Q: What does r2SCAN give for La2Pd6BAs (space group R-3m)?
A: The unscreened plasma energy of free electrons is 2.66 eV, the least unscreened plasma energy over polarisations is 2.42 eV, the lowest plasmon is 10.32 eV, the sunlight absorbed by an opaque piece is 48 %, the daylight through a 10 nm film is 30 % and the width of hyperbolic range is 0.00 eV.

Q: What does r2SCAN+U give for MnRhO4 (space group I41md)?
A: The unscreened plasma energy of free electrons is 1.17 eV, the least unscreened plasma energy over polarisations is 0.92 eV, the lowest plasmon is 9.60 eV, the sunlight absorbed by an opaque piece is 66 %, the daylight through a 10 nm film is 47 % and the width of hyperbolic range is 0.00 eV.

Q: What does r2SCAN+rVV10 give for Y3PTe2 (space group C2/m)?
A: The unscreened plasma energy of free electrons is 3.49 eV, the least unscreened plasma energy over polarisations is 2.63 eV, the lowest plasmon is 16.17 eV, the sunlight absorbed by an opaque piece is 60 %, the daylight through a 10 nm film is 61 % and the width of hyperbolic range is 0.31 eV.

Q: What does r2SCAN give for RhPtCuZn (space group F-43m)?
A: The unscreened plasma energy of free electrons is 6.07 eV, the lowest plasmon is 17.83 eV, the plasmonic quality −ε1/ε2 at 633 nm is 0.19, the sunlight absorbed by an opaque piece is 37 %, the daylight through a 10 nm film is 24 % and the mean interband ε2 from 800 to 2500 nm is 25.

Q: What does r2SCAN give for Ca2PtAl4Ge2 (space group I4/mmm)?
A: The unscreened plasma energy of free electrons is 1.66 eV, the least unscreened plasma energy over polarisations is 1.02 eV, the lowest plasmon is 15.21 eV, the sunlight absorbed by an opaque piece is 55 %, the daylight through a 10 nm film is 21 % and the width of hyperbolic range is 0.00 eV.

Task: estimate the r2SCAN result for CaY3Pd12 (space group P4/mmm).
Answer: unscreened plasma energy of free electrons 4.25 eV, least unscreened plasma energy over polarisations 4.13 eV, lowest plasmon 9.34 eV, sunlight absorbed by an opaque piece 51 %, daylight through a 10 nm film 23 % and width of hyperbolic range 0.00 eV

Q: What does r2SCAN give for Cu5Zn5Ga2 (space group R-3m)?
A: The unscreened plasma energy of free electrons is 7.45 eV, the least unscreened plasma energy over polarisations is 6.46 eV, the lowest plasmon is 13.82 eV, the plasmonic quality −ε1/ε2 at 633 nm is 0.24, the sunlight absorbed by an opaque piece is 29 % and the daylight through a 10 nm film is 19 %.

Q: What does r2SCAN give for Y4Rh4Ga (space group C2/m)?
A: The unscreened plasma energy of free electrons is 2.94 eV, the least unscreened plasma energy over polarisations is 2.11 eV, the lowest plasmon is 12.46 eV, the plasmonic quality −ε1/ε2 at 633 nm is 0.01, the sunlight absorbed by an opaque piece is 43 % and the daylight through a 10 nm film is 26 %.

Q: What does r2SCAN give for V5Cr (space group Cmmm)?
A: The unscreened plasma energy of free electrons is 6.18 eV, the least unscreened plasma energy over polarisations is 5.48 eV, the lowest plasmon is 10.33 eV, the sunlight absorbed by an opaque piece is 36 %, the daylight through a 10 nm film is 17 % and the width of hyperbolic range is 0.00 eV.

Q: What does r2SCAN give for ScGa2 (space group I41/amd)?
A: The unscreened plasma energy of free electrons is 3.71 eV, the least unscreened plasma energy over polarisations is 2.81 eV, the lowest plasmon is 14.47 eV, the plasmonic quality −ε1/ε2 at 633 nm is 0.10, the sunlight absorbed by an opaque piece is 36 % and the daylight through a 10 nm film is 17 %.

Q: What does r2SCAN give for La2Pt5B (space group I4mm)?
A: The unscreened plasma energy of free electrons is 4.18 eV, the least unscreened plasma energy over polarisations is 2.47 eV, the lowest plasmon is 11.93 eV, the sunlight absorbed by an opaque piece is 45 %, the daylight through a 10 nm film is 24 % and the width of hyperbolic range is 0.15 eV.

Task: estimate the r2SCAN result for TiNiSi-type HoPdAl.
Answer: unscreened plasma energy of free electrons 3.66 eV, least unscreened plasma energy over polarisations 2.89 eV, lowest plasmon 14.40 eV, plasmonic quality −ε1/ε2 at 633 nm 0.21, sunlight absorbed by an opaque piece 40 % and daylight through a 10 nm film 24 %

Task: estimate the r2SCAN result for Y2PtCuAl4 (space group Amm2).
Answer: unscreened plasma energy of free electrons 3.41 eV, least unscreened plasma energy over polarisations 2.35 eV, lowest plasmon 15.15 eV, plasmonic quality −ε1/ε2 at 633 nm 0.00, sunlight absorbed by an opaque piece 45 % and daylight through a 10 nm film 21 %

Task: estimate the r2SCAN result for Sc2TiGaC (space group P4/mmm).
Answer: unscreened plasma energy of free electrons 2.94 eV, least unscreened plasma energy over polarisations 2.81 eV, lowest plasmon 0.64 eV, interband onset 0.69 eV, width of clear window above plasmon 0.05 eV and sunlight absorbed by an opaque piece 52 %

Q: What does r2SCAN give for Sn2GeAsP2 (space group Fmm2)?
A: The unscreened plasma energy of free electrons is 6.89 eV, the least unscreened plasma energy over polarisations is 2.50 eV, the lowest plasmon is 16.75 eV, the sunlight absorbed by an opaque piece is 39 %, the daylight through a 10 nm film is 19 % and the width of hyperbolic range is 0.69 eV.

Q: What does r2SCAN give for Ti2Nb2Co (space group I4/mmm)?
A: The unscreened plasma energy of free electrons is 4.42 eV, the least unscreened plasma energy over polarisations is 2.41 eV, the lowest plasmon is 12.56 eV, the plasmonic quality −ε1/ε2 at 633 nm is 0.32, the sunlight absorbed by an opaque piece is 35 % and the daylight through a 10 nm film is 18 %.

Q: What does r2SCAN give for Ba2AuGa5 (space group Cmcm)?
A: The unscreened plasma energy of free electrons is 2.74 eV, the least unscreened plasma energy over polarisations is 1.97 eV, the lowest plasmon is 10.89 eV, the sunlight absorbed by an opaque piece is 47 %, the daylight through a 10 nm film is 21 % and the width of hyperbolic range is 0.00 eV.

Task: estimate the r2SCAN result for ScRuB4 (space group Pbam).
Answer: unscreened plasma energy of free electrons 3.03 eV, least unscreened plasma energy over polarisations 2.85 eV, lowest plasmon 22.42 eV, sunlight absorbed by an opaque piece 51 %, daylight through a 10 nm film 25 % and width of hyperbolic range 0.00 eV

Q: What does r2SCAN+rVV10 give for LaY6Te8 (space group Fm-3m)?
A: The unscreened plasma energy of free electrons is 3.91 eV, the lowest plasmon is 15.71 eV, the sunlight absorbed by an opaque piece is 56 %, the daylight through a 10 nm film is 72 % and the mean interband ε2 from 800 to 2500 nm is 3.7.

Task: estimate the r2SCAN result for Ca3Ag4Ge4 (space group Immm).
Answer: unscreened plasma energy of free electrons 3.76 eV, least unscreened plasma energy over polarisations 3.26 eV, lowest plasmon 12.67 eV, sunlight absorbed by an opaque piece 49 %, daylight through a 10 nm film 44 % and width of hyperbolic range 0.00 eV

Q: What does r2SCAN give for SrCu2Ga5 (space group Immm)?
A: The unscreened plasma energy of free electrons is 5.52 eV, the least unscreened plasma energy over polarisations is 4.83 eV, the lowest plasmon is 13.46 eV, the plasmonic quality −ε1/ε2 at 633 nm is 0.33, the sunlight absorbed by an opaque piece is 32 % and the daylight through a 10 nm film is 13 %.

Q: What does r2SCAN give for CaRhAl4Si2 (space group P4/mmm)?
A: The unscreened plasma energy of free electrons is 3.50 eV, the least unscreened plasma energy over polarisations is 2.54 eV, the lowest plasmon is 16.00 eV, the sunlight absorbed by an opaque piece is 47 %, the daylight through a 10 nm film is 20 % and the width of hyperbolic range is 0.00 eV.

Q: What does r2SCAN give for PdPtSn2 (space group P21/m)?
A: The unscreened plasma energy of free electrons is 6.26 eV, the least unscreened plasma energy over polarisations is 5.63 eV, the lowest plasmon is 12.75 eV, the plasmonic quality −ε1/ε2 at 633 nm is 0.62, the sunlight absorbed by an opaque piece is 30 % and the daylight through a 10 nm film is 27 %.

Q: What does r2SCAN give for Zr3Bi (space group P21/m)?
A: The unscreened plasma energy of free electrons is 2.70 eV, the least unscreened plasma energy over polarisations is 2.03 eV, the lowest plasmon is 16.67 eV, the sunlight absorbed by an opaque piece is 45 %, the daylight through a 10 nm film is 24 % and the width of hyperbolic range is 0.00 eV.